Simulation summary

an O vacancy with added F near the interface of amorphous La2O3 on amorphous SiO2, 6.1 Å into the amorphous La2O3 from interface 1
functional: HSE06
remark: one site in one model
net spin magnetic moment in charge state +1: 0.00 Bohr magnetons
shortest bond length of the F atom, to La, charge state +1: 2.488 Å
IAO-based partial atomic charge on F at total charge +1: -0.54 e